Simulation summary

At the PBEsol level, CoMnTe2 in P-3m1 (remark: doubtful) shows a density of states within about 0.2 eV of the Fermi level of 0.777 states/eV per atom and a spin polarisation near the Fermi level of -9.19 %.